Calculated properties

Compound & Space group & System & Theory & Result \\
\hline
ScSbTe & P4/nmm, tetragonal & - & r²SCAN+rVV10 & average volume per atom 25.2 Å³ per atom \\
Ni2Pd3 & I4/mmm & - & r2SCAN meta-GGA & formation energy 0.01 eV/atom \\
V$_{2}$Ti$_{2}$BeMgO$_{8}$ & C222$_{1}$, orthorhombic & - & r²SCAN+U & maximum magnetic moment on an individual atom 1.80 μB; magnetisation μ$_{0M}$ 0.00 T; energy advantage of parallel spin alignment over the best alternative arrangement -231.4 meV per magnetic atom \\
GaInNa$_{2}$Ge$_{4}$ & Cc, monoclinic & temperature: 600, bands: hse06, doping: 19 & r²SCAN's bands fitted to HSE06's (with spin-orbit coupling) & band gap E$_{g}$ used in the calculation (HSE06 including spin–orbit interaction, overlap counted as negative) 0.75 eV \\